When the initial uptake of bis(cyclopentadienyl)dihydridomolybdenum with no inhibitor on bare Cu(111) versus amorphous SiO2 with 4.1 OH per nm² (precursor at 10 Pa) is calculated with transition-state theory on rev-vdW-DF2//r²SCAN+rVV10 (no better than guessing on published processes) (remark: this method missed its lab check on sticking probabilities; first steps on ideal surfaces, not a film's selectivity; one patch of a glass that a learned potential made; the limits are for a further step that takes 1 s or no time; the slab has a lower form; this approach missed its lab check on selectivity; uptake on Cu(111) may be too high; uptake on SiO2 may be too high), the lower limit of log_10[R_uptake(Cu(111))/R_uptake(SiO2)] at 150 °C is 4.5, the lower limit of log_10[R_uptake(Cu(111))/R_uptake(SiO2)] at 250 °C is 4.4, the upper limit of the common logarithm of the uptake rate on Cu(111) divided by that on SiO2, 150 °C is 7.5 and the upper limit of the common logarithm of the uptake rate on Cu(111) divided by that on SiO2, 250 °C is 6.8.